Calculated properties

At the r²SCAN level, the HfGeSi2O8(010) surface [Cmm2, No. 35] (9.5 Å thick film) shows an electron affinity of 4.15 eV.